First-principles data

Crystal	Symmetry	Case	Theory	Remark	Valence band maximum below the vacuum level [eV]
Sr2PCl	R-3m	(0001) surface	r2SCAN+rVV10	-	4.1
Gd1 Li1 Te2(0001) surface	R-3m, no. 166	-	DFT-r2SCAN	-	4.4
Fe1 O4 Ta1(010) surface	P2/c, no. 13	-	DFT-r2SCAN	-	6.9
Nb2 Ni1 O6(211) surface	Pbcn, no. 60	-	r2SCAN+U	-	6.8
Au2 S3(010) surface	Fdd2, no. 43	-	r2SCAN+rVV10	-	5.3
Mg1 O3 Zn2(100) surface	Cmc21, no. 36	-	DFT-r2SCAN	-	6.5
In4 O9 Sc2(01-12) surface	P-3c1, no. 165	-	DFT-r2SCAN	-	6.0
Ge1 N4 Sr4(001) surface	P21/c, no. 14	-	DFT-r2SCAN	-	1.9
Al1 Si1 Te1(0001) surface	R-3m, no. 166	-	r2SCAN+rVV10	-	5.1
Cr1 Li1 O7 P2(20-1) surface	C2, no. 5	-	r2SCAN+U	-	7.1
LaPr3Al4O12	R32	(01-18) surface	DFT-r2SCAN	4f levels left out	6.5
ScGaS3	Cmc21	(010) surface	r2SCAN+rVV10	-	6.9